Simulation summary

crystal  space group  case  theory  remark  result
MoSi<sub>2</sub>  -  surface step with line direction [001] on the (110) plane, C11b, no reconstruction, single-height step  PBEsol  the same calculation in r2SCAN+rVV10 missed its lab check  step formation energy per length (extrapolated to an isolated step from terraces 4.5 to 11.3 Å wide) 157.1 meV/Å
Ir  Fm-3m  step along [001] on the (110) surface, unreconstructed, one layer high  PBEsol  the same calculation in r2SCAN+rVV10 missed its lab check; not converged with the slab's thickness or the k-mesh  step formation energy per length (extrapolated to an isolated step from terraces 4.1 to 14.9 Å wide) 76.8 meV/Å
Pt  Fm-3m, No. 225  close-packed step with a triangular microfacet (type B) between (111) terraces, not reconstructed, height of one monolayer  LDA on rescaled PBEsol geometries  the same calculation in r2SCAN+rVV10 missed its lab check  step formation energy per length (extrapolated to an isolated step from terraces 5.6 to 15.2 Å wide) 107.5 meV/Å